Within GGA-PBEsol, Cu₃Mg(OH)₆Cl₂ [P-3m1, trigonal] is found to have a magnitude of the largest tight-binding hopping matrix element of the frontier d bands of 0.072 eV, an energy spread of the frontier d-orbital levels of 0.00 eV, a frontier d-band width of 0.75 eV and a dimensionality of the network of ions linked by large transfer integrals of 2.